## Al3InAsSb3 [R3m]
PBEsol+D3(BJ) results
remark: doubtful: it includes the strain energy of another functional's geometry
ΔHf: -0.06 eV atom⁻¹